- FeAu2Ni4 in R-3m: DFT (PBE) atomic volume 13 Å³/atom